Calculated properties

At the r2SCAN meta-GGA level, Ir at the Σ3 symmetric tilt boundary with (111) boundary plane and [1-10] tilt axis in fcc Cu (most stable site, one solute atom per 0.66 nm²) shows a d$_{min}$(Ir-Cu) at the Ir solute of 2.56 Å, a Bader charge on the Ir solute atom of -0.67 e and an Ir solute Voronoi volume of 11.9 Å^3.